DFT results

Crystal  Symmetry  Case  Method  Remark  Result
w-AlN  -  Mo_Al defect, charge +3, atom: N with 1 Mo at 1.87 Å and 3 Al at 2.02 Å, 1.9 Å from the defect  DFT-r2SCAN  -  ground-state q_Bader(N) -1.84 e; change in N Bader charge relative to the perfect crystal 0.56 e
180° (010) wall between ferroelectric domains of Pca21 orthorhombic HfO2  -  with the tetragonal pattern reversed and the polar layers shifted by half a cell, at +1% biaxial strain across the polar axis  DFT-PBEsol  not checked against measurements; the cell's two walls differ  domain-wall energy 354.6 mJ/m²; energy barrier for collective wall migration by one step (O remains in its cation tetrahedron) 553.1 mJ/m²
gas-phase reaction Al(C2H5)2Cp → AlH(C2H5)Cp + C2H4  -  -  ωB97M(2)//PBE0-D3(BJ)  the same calculation in ωB97M-V missed its lab check on main-group barriers  ΔH‡ at 298 K for one step 164.7 kJ mol⁻¹
a free-standing (001) film of 6 cation layers cut from tetragonal (P42/nmc) ZrO2  -  indexed on a 3.6 × 3.6 × 5.2 Å cell, with 1 H2O taken up on each face per 26 Å² cell  PBEsol on r²SCAN+rVV10 geometries  not checked against measurements; the film left that phase as it relaxed, and what it became depends on the search  surface excess energy per unit area relative to the parent crystal and gaseous H2O at 0 K, averaged over both sides 0.228 J/m²; ΔE vs. bulk m-phase (P21/c) and free H2O at 0 K 139.9 meV per cation
low-density amorphous InGaZnO4 (4.75 g/cm³)  -  In atom (bonded to 6 O at 2.07 to 2.62 Å), defect-free, quenched sample 5  r²SCAN with semicore states  such values missed their lab check, which had only other elements; a learned potential made the glass  ¹¹⁵In quadrupolar coupling constant C_Q 383 MHz
Ru at the Σ5 (210)[001] symmetric tilt grain boundary of Ir (fcc)  -  substituting for Ir, 1.21 solute atoms per nm²  PBEsol + Landauer transport  the same calculation in r2SCAN missed its lab check on pure metals' clean boundaries; the solute hardly binds there; the solute's site lies off the boundary plane; may not be converged  change in specific resistance relative to the clean grain boundary 0.025 fΩ m²; resistance-area product 0.473 fΩ m²; mean reflection coefficient for electrons 49.4 %; area-normalised Landauer conductance, G/A 1.045 ×10¹⁵ S/m²
SF4 adsorbed on bare CoSi2(111), ending in a Si-Co-Si trilayer  -  coverage 0.91 per nm², intact  vdW-DF2  not checked against measurements; at best metastable, as a reacted form is lower in r2SCAN+rVV10  adsorption energy E_ads (negative = exothermic) -0.28 eV
Co(CH2CHCH2)(CO) adsorbed on Co(0001)  -  -  rev-vdW-DF2  this method missed its lab check  formation energy referenced to solid Co and gas-phase CH4, H2O and H2 3.96 eV
polar orthorhombic (Pca21) ZrO2 with Ge on 9.38% of the cation sites  -  stress-free, one quasi-random Zr29Ge3O64 cell, single domain, axis 1 the long one and 3 along the polarization as counted from fluorite  DFT-PBEsol  not checked against measurements  piezoelectric modulus e33 -1.84 C/m2; piezoelectric modulus e31 -2.08 C/m2; piezoelectric modulus e32 -2.05 C/m2; piezoelectric modulus e15 -0.42 C/m2; piezoelectric modulus e24 1.33 C/m2
amorphous oxide of In and Zn in the atomic ratio 1:3  -  O atom (bonded to 4 Zn; 3.26 Å from the defect) (the lower in coupling of 2 such) at an O vacancy holding one H (charge -1; as H on metal; the missing O was bonded to 1 In and 3 Zn; nearest metals Zn at 1.5 Å, Zn at 2.0 Å, Zn at 2.1 Å, In at 2.1 Å and In at 3.5 Å)  DFT-r2SCAN  such values missed their lab check; a learned potential made the glass; it may ionize in a larger cell; metals trap two of the electrons, and in HSE06 such forms are almost never as stable as charge +1  ¹⁷O QCC (C_Q) -1.80 MHz; asymmetry parameter of the nuclear quadrupole interaction 0.77
cubic Cu2HfIn  Fm-3m, #225  -  DFT-HSE06  not checked against measurements  Sharvin conductance per unit area through the (001) plane 0.552 ×10¹⁵ S/m²; Sharvin conductance per unit area through the (110) plane 0.587 ×10¹⁵ S/m²; Sharvin conductance per unit area through the (111) plane 0.626 ×10¹⁵ S/m²; orientation-averaged ballistic conductance per unit area 0.592 ×10¹⁵ S/m²
single Ru adatom on Cu(111) covered by one pseudomorphic Pd layer  -  -  RPBE  the same calculation in r2SCAN+rVV10 missed its lab check on metal adatoms; the adatom is metastable, as it's lower once it enters or rearranges the surface; the adatom is partly embedded, or the surface buckles under it; the added element's arrangement is assumed  adatom adsorption energy, E_ads = E(slab+atom) − E(slab) − E(atom) -2.832 eV
solid Ga(C2H7N)H3 (SMILES of C2H7N: CNC)  -  molecular crystal, space group C2/c, 4 formula units per primitive cell  rev-vdW-DF2  this method missed its lab check on differences between like compounds; melting and decomposition are ignored; this method overstates metal-organics' vapor pressures, on average over tenfold; this functional's sublimation energies depend on the pseudopotentials  decimal logarithm of the saturated vapour pressure in Pa at -25 °C -0.2; decimal logarithm of the saturated vapour pressure in Pa at 25 °C 2.2; decimal logarithm of the saturated vapour pressure in Pa at 75 °C 4.0; temperature for a sublimation pressure of 1 Torr 296 K
short-circuited capacitor of tetragonal P4mm KNbO3(001) with Co-terminated CoAl(001) electrodes  -  17 cation planes thick, ending in KO, CsCl-type CoAl strained to fit the film, abrupt single-domain model  r²SCAN+rVV10  not checked against measurements; carriers spilled into the film in r2SCAN+rVV10, so barriers and fields reflect a pinned band edge, not the interface  out-of-plane polarization ratio P_mid-film/P_bulk 72 %
a-Si3N4 surface bearing 4.3 NH2 groups and 4.3 NH groups per nm²  -  reaction Ru(tmm)(CO)3 → Ru(tmm)(CO)2* + CO (Ru(tmm)(CO)3 = tricarbonyl(trimethylenemethane)ruthenium), 1.16 nm² cell  optB88-vdW//r²SCAN+rVV10  r2SCAN+rVV10 missed its lab check on barriers; its edge-sharing tetrahedra may be unusually reactive; one patch of a glass that a learned potential made; the slab has a lower form  barrier height measured from the adsorbed state 1.49 eV; transition-state energy relative to the separated reactants 0.71 eV
polar orthorhombic (Pca21) Hf0.5Zr0.5O2 with Al on 6.25% of the cation sites and W on 3.12% of the cation sites  -  stress-free, one quasi-random Zr15Hf14Al2WO64 cell  DFT (LDA)  not checked against measurements  a-axis length 5.196 angstrom; b-axis length 4.963 angstrom; c-axis lattice constant 4.994 angstrom
gaseous MoHF5  -  -  ωB97X-D3(BJ)  -  μ 0.94 D
La/Mo co-doped tetragonal ZrO2 (P42/nmc) with 6.25% La and 3.12% Mo on the cation sites  -  stress-free, one quasi-random Zr29La2MoO64 cell  r²SCAN+rVV10  not checked against measurements  average high-frequency dielectric constant ε∞ 5.13
reaction Si(CH3)(OCH(CH2N(CH3)2)(CH3))* → SiOCH(CH2N(CH3)2)(CH3)* + CH3* on Ni(111)  -  -  optB88-vdW//rev-vdW-DF2  not checked against measurements  reaction energy relative to isolated adsorbed species, without coadsorbate interactions 0.41 eV
Hf-doped InGaZnO4 (R3m, 4% of Ga sites, 4.9×10²⁰ cm⁻³)  -  crystal with Ga and Zn in separate layers, periodic array of neutral dopants, at the undoped r2SCAN lattice, site symmetry 3m  DFT-r2SCAN  not checked against measurements  average Hf nearest-neighbor distance 2.003 angstrom; minimum nearest-neighbour distance of Hf 1.972 angstrom; largest distance from Hf to a nearest neighbor 2.054 angstrom; Hf off-center displacement 0.02 angstrom; mean undoped-host bond length at the substitution site 1.932 angstrom
SrTiO3 (perovskite, 4 f.u. cell, 1 Zr in place of Ti)  -  (111) film at -2% biaxial strain, space group P1  r²SCAN+rVV10  not checked against measurements; for one orientation of the dopants  O-projected weight of the valence band edge 0.97; CBM Ti fraction 0.95
tetragonal HfO2:Ce (P42/nmc, Ce at 6.25% of cations)  -  clamped to the polar phase's (111) plane at 0% biaxial strain, in its own lowest orientation, one quasi-random Hf30Ce2O64 cell  DFT (LDA)  not checked against measurements  average high-frequency dielectric constant ε∞ 5.40
gaseous Si(NHSiMe3)  -  name: (trimethylsilylamido)silicon  ωB97M-V//ωB97X-D3(BJ)  -  spin degeneracy of the electronic ground state 2
breakdown of CH3CHC(O)CHCCHCHC already adsorbed on ruthenium (0001) into CH3CHC(O)CHC* and CHCHC*  -  -  harmonic transition-state theory on r²SCAN+rVV10//rev-vdW-DF2  the same calculation in rev-vdW-DF2 missed its lab check on barriers  log10(k1/s⁻¹), forward step, T = 200 °C 1.9; log10(k1/s⁻¹), forward step, T = 300 °C 3.9; log10(k1/s⁻¹), forward step, T = 400 °C 5.3; log10 of the reverse reaction rate per site in s⁻¹ at unit coverages and 300 °C 4.5
gaseous BMeF2  -  name: difluoro(methyl)borane  B2GP-PLYP-D3(BJ)//ωB97X-D3(BJ)  a structure keeps a stray imaginary mode  adiabatic IE 11.72 eV
cubic NiAl  Pm-3m, #221  in shear on (110) along [001], other stresses relaxed  DFT-r2SCAN  past the first instability in r2SCAN  stiffness of the softest long-wavelength acoustic mode at a shear strain of 21% -2.9 GPa
gas-phase dissociation SnCl4(py)⁻ → SnCl4⁻ + pyridine  -  py: pyridine  ωB97M-V//ωB97X-D3(BJ)  not checked against measurements  fragmentation energy at 0 K 0.28 eV
the gas-phase ion-pair formation e⁻ + Bi(SiH3) → Bi⁺ + SiH3⁻ + e⁻  -  -  r²SCAN-D4//ωB97X-D3(BJ)  not checked against measurements; an atom's spin-orbit lowering may be too small  thermochemical reaction threshold ΔE(0 K) 8.15 eV
Ta at the symmetric Σ17 [001] tilt grain boundary with (530) boundary plane in bcc Mo  -  one solute atom per 0.87 nm²  DFT-PBEsol  only its sign in r2SCAN was checked against measurements  ΔW_sep per solute atom (Rice-Wang), solute at the most stable site of either fracture surface, negative for embrittlement 0.04 eV
adsorbed SF4 on TMS-capped α-cristobalite SiO2(101), 2.4 O-TMS/nm² and 2.4 OH/nm²  -  coverage 0.61 per nm², reacted: split into CH3SF3 (with CH3 from the surface, unbound) and F (on Si), 1 S-F bond opened  r²SCAN+rVV10  not checked against measurements; one of several forms of this termination; other products may be lower  reactive adsorption energy relative to the gas-phase molecule (negative = exothermic) -2.50 eV
dissociation of GaFI into GaF and I in the gas phase  -  -  PBE0-D3(BJ)//ωB97X-D3(BJ)  not checked against measurements  bond dissociation energy at 0 K 0.89 eV
the aqueous cleavage of the Si-N bond of Si(NH2)2(OH)-NHSiH3 (a cluster model of silicon nitride) by acid hydrolysis with H3O⁺  -  no further explicit waters, etchant at 1 mol/L, associative path  ωB97M-V/SMD//B3LYP-D4  this method missed its lab check; with so few waters the separated reactants lie too high, so the etchant seems too reactive  electronic energy change from the isolated reactants to the product complex -153.2 kJ mol⁻¹